Computed values

GGA-PBE gives orthorhombic Sr2Ti2O3Se3 (Cmmm, #65) (P = 6 GPa) a mean atomic volume of 18 Å³/atom.
MACE-MPA-0 (machine-learned potential) gives orthorhombic LuYGa2O6 (Imm2, #44) (remark: without LO-TO splitting) a highest-frequency Γ mode without LO–TO splitting of 672 cm-1.
PET-MAD-S 1.6 (machine-learned potential) predicts that rhombohedral SiGe (R-3m, #166) has a lowest zone-center optical phonon frequency (negative if imaginary) of 80.90 cm-1.
LDA predicts that rhombohedral PtNi3Si4 (R3, #146) has a mean density of states in a window of roughly ±0.2 eV centred on EF of 0.397 states/eV per atom.
r²SCAN+D3(BJ) gives trigonal WNb3Se7Te (P3m1, #156) ((0001) biaxial strain, ε = -1.5%) a lattice strain Δd/d0 of the (0001) planes of 0.540 %.
HSEsol predicts that low clinoenstatite MgSiO3 ((010) biaxial strain, ε = -1.6%) has a calculated band-gap energy of 6.7 eV. As measured, unstrained MgSiO3 (enstatite, Pbca) has a band gap of 8.8 eV (300 K, normal-incidence specular reflectance).
PW91 gives tetragonal AuIn (P4/mmm, #123) a mean atomic volume of 22 Å³/atom.
r²SCAN gives GaAlAs2 (P1) (Cm order) an a of 4.012 Å, a unit-cell parameter b of 6.945 Å, a lattice constant c of 6.948 Å, a D_calc of 4.486 g/cm³ and a mean distance to the closest neighbouring atom of 2.455 Å.